Calculated properties

GaN, (Mg_Ga–Ge_Ga) defect complex, charge state 0, C1 symmetry by PBEsol at r2SCAN's lattice => mean distance from Mg to 4 N neighbours (for the defect's Mg) 2.044 Å